Simulation summary

At the r²SCAN molecular dynamics level, one impact of a neutral 5 eV H atom on clean Si(100)-p(2×2) asymmetric-dimer surface after addition of 13.5 F/nm² (normal incidence at 0 K, aimed 0.1 Å off the highest Si, the path missing an F 0.8 Å above the top by 1.30 Å and a second F 0.6 Å above the top by 1.50 Å) (remark: one trajectory, not a mean) shows a maximum depth d_max of H below the topmost host atom (negative above it) of -1.10 angstrom, a smallest projectile–F internuclear distance during the collision of 1.44 angstrom, a smallest projectile–Si internuclear distance during the collision of 1.11 angstrom, a maximum Si recoil energy in the slab of 0.24 eV and a maximum F recoil energy in the slab of 0.16 eV.